{"compound": "CoMnFeCrN4", "space_group": "Pc", "method": "DFT (r2SCAN)", "max. atomic moment [μ_B]": 3.29, "saturation magnetization [T]": 0.27, "modulus of the electron spin polarization P(E_F) [%]": 100}
{"compound": "CoPd7Ga4", "space_group": "Pm", "method": "DFT (r2SCAN)", "max. atomic moment [μ_B]": 1.82, "saturation magnetization [T]": 0.00, "modulus of the electron spin polarization P(E_F) [%]": 0.00, "energy by which FM order is favored over the best competing order [meV per magnetic atom]": -6}
{"compound": "Ti3Mn2FeN", "space_group": "Fd-3m", "method": "DFT-PBEsol", "max. atomic moment [μ_B]": 1.04, "saturation magnetization [T]": 0.31, "modulus of the electron spin polarization P(E_F) [%]": 39, "energy by which FM order is favored over the best competing order [meV per magnetic atom]": 10}
{"compound": "GeSe3", "space_group": "C2/m", "method": "r²SCAN+rVV10", "max. atomic moment [μ_B]": 0.38, "saturation magnetization [T]": 0.00, "energy by which FM order is favored over the best competing order [meV per magnetic atom]": -4}
{"compound": "Ti4Te5", "space_group": "C2/c", "method": "r²SCAN+rVV10", "remark": "the magnetic order is undecided", "max. atomic moment [μ_B]": 0.89, "saturation magnetization [T]": 0.00, "modulus of the electron spin polarization P(E_F) [%]": 0.00, "energy by which FM order is favored over the best competing order [meV per magnetic atom]": -23}
{"compound": "CrNbRuSe6", "space_group": "C2221", "method": "r²SCAN+rVV10", "remark": "the magnetic order is undecided", "max. atomic moment [μ_B]": 2.39, "saturation magnetization [T]": 0.09, "modulus of the electron spin polarization P(E_F) [%]": 14}
{"compound": "HfCuAg2", "space_group": "P21/m", "method": "DFT (r2SCAN)", "remark": "the magnetic order is undecided", "max. atomic moment [μ_B]": 0.13, "saturation magnetization [T]": 0.01, "modulus of the electron spin polarization P(E_F) [%]": 2}
{"compound": "Cu2MoO3", "space_group": "C2/m", "method": "DFT (r2SCAN)", "remark": "the magnetic order is undecided", "max. atomic moment [μ_B]": 0.54, "saturation magnetization [T]": 0.17, "modulus of the electron spin polarization P(E_F) [%]": 100, "energy by which FM order is favored over the best competing order [meV per magnetic atom]": 2}
{"compound": "Ga3Al10O17", "space_group": "R-3m", "method": "DFT (r2SCAN)", "remark": "the magnetic order is undecided", "max. atomic moment [μ_B]": 0.11, "saturation magnetization [T]": 0.04, "modulus of the electron spin polarization P(E_F) [%]": 90}
{"compound": "MnFe6In4AlO18", "space_group": "P1", "method": "r²SCAN+U+rVV10", "max. atomic moment [μ_B]": 3.95, "saturation magnetization [T]": 0.00, "energy by which FM order is favored over the best competing order [meV per magnetic atom]": -79}
{"compound": "Zn2Ni2O5", "space_group": "P-1", "method": "r²SCAN+U", "remark": "the magnetic order is undecided", "max. atomic moment [μ_B]": 1.09, "saturation magnetization [T]": 0.26, "modulus of the electron spin polarization P(E_F) [%]": 100, "energy by which FM order is favored over the best competing order [meV per magnetic atom]": 0.0}
{"compound": "BaCo2SnN2", "space_group": "P21/c", "method": "DFT (r2SCAN)", "max. atomic moment [μ_B]": 0.82, "saturation magnetization [T]": 0.00, "modulus of the electron spin polarization P(E_F) [%]": 0.00, "energy by which FM order is favored over the best competing order [meV per magnetic atom]": -9}